DFT results

formula  case  functional  remark  result
interstitial hydrogen near the interface between SiO2 and Si(110)  0.0 Å into Si from interface 2, 1 O bond(s) at q = +1, 1 Si bond(s) at q = -1  HSE06  one site in one model; a metastable level; this method missed its lab check; includes rebonding  defect level for the vertical transition from charge -1 to 0, measured from the silicon valence band edge 0.20 eV; relaxation energy after the vertical transition from charge -1 to 0 0.36 eV; mass-weighted distortion ΔQ (0/-1) 3.5 amu^½ Å
Si dangling bond (three Si back bonds) near the interface of Al-doped HfO2/SiO2/Si(001)  d = 0.7 Å into Si, interface 1: upper Si(001)/SiO2  HSE06  one site in one model; this method failed its lab check  defect level for the vertical transition from charge 0 to -1, measured from the silicon valence band edge 1.14 eV; relaxation energy after the vertical transition from charge 0 to -1 0.28 eV; defect level for the vertical transition from charge -1 to 0, measured from the silicon valence band edge 0.45 eV; relaxation energy after the vertical transition from charge -1 to 0 0.41 eV; mass-weighted distortion ΔQ (0/-1) 2.7 amu^½ Å